We ran r2SCAN on Cu<sub>2</sub>SiSe<sub>3</sub> in Cc and found that its bulk modulus B is 72 GPa.

We ran r2SCAN+rVV10 on PrZnAsO in P4/nmm and found that its formation enthalpy is -2.02 eV atom⁻¹.

When the (102) facet of Sc<sub>4</sub>NiCuSi<sub>6</sub> in Fmm2 (treated as non-magnetic) is calculated with r2SCAN, the surface energy γ is 1.35 J m-2.

We ran r2SCAN on Ti<sub>3</sub>Si<sub>2</sub> in P4/mbm and found that its magnetization M is 0.00 Bohr magnetons per atom.

When the (100) facet of Mg<sub>3</sub>MnO<sub>4</sub> in I4/mmm is calculated with r2SCAN+U, the valence band maximum below the vacuum level is 3.63 eV.

When Bi<sub>2</sub>MgTe<sub>4</sub> in R-3m is calculated with r2SCAN+rVV10, the crystallographic density D<sub>x</sub> is 6.94 g/cm3, the signed distance to the hull of all other phases (positive above) is 9 meV per atom and the cohesion energy is 2.89 eV atom⁻¹.

We ran r2SCAN on interstitial N in Hf7As4 in C2/m and found that its binding energy for single-N insertion is 2.14 eV, its ΔV<sub>rel</sub>(N_i) is 3.7 Å3 and its difference in total cell magnetic moment (with minus without one interstitial N atom) is -0.75 Bohr magnetons.

We ran band alignment (HSE06, as a correction to r2SCAN+rVV10) on the (001) facet of Ca<sub>2</sub>SbH in P4/nmm (against: InP) and found that its HSE06 CBO vs. InP is 1.84 eV, its HSE06 hole injection barrier from InP is -2.26 eV and its HSE06 limiting barrier height for carriers from InP is -2.26 eV.

When Sr<sub>2</sub>CoRu<sub>3</sub>Si<sub>4</sub> in P-4m2 is calculated with r2SCAN, the crystallographic density D<sub>x</sub> is 6.03 g/cm3, the signed distance to the hull of all other phases (positive above) is 34 meV per atom, the cohesion energy is 5.24 eV atom⁻¹ and the density of states at the Fermi level is 0.56 per eV per atom.

We ran r2SCAN on the (110) surface of ScTaRu2 in Fm-3m and found that its adsorption energy E<sub>ads</sub> of O at the r2SCAN level is -2.35 eV.

We ran HSE06 on NdTaO4 in C2/c (remark: 4f levels left out) and found that its calculated bandgap energy is 5.69 eV.

We ran r2SCAN+rVV10 on a neutral vacant bismuth site in LaAgBi<sub>2</sub> in P4/nmm and found that its total magnetic moment change ΔM upon vacancy formation is 0.00 Bohr magnetons.

We ran r2SCAN on the (0001) facet of Rb<sub>3</sub>LaSb<sub>2</sub>O<sub>6</sub> in P-3m1 and found that its surface energy γ is 0.24 J m-2.

When Gd2AgAl3 in Pmm2 is calculated with r2SCAN, the atomic volume is 21.8 Å³/atom.

When TbPdTl in P-62m is calculated with BEEF-vdW, the formation enthalpy is -0.59 eV atom⁻¹.

We ran r2SCAN on a dilute P solute in MoPt3Si4 in Pnma and found that its enthalpy of solution of P is -0.34 eV, its solution enthalpy ΔH<sub>sol</sub> of P at the solid solubility limit is 0.43 eV and its P solute misfit volume ΔV is -0.6 Å3.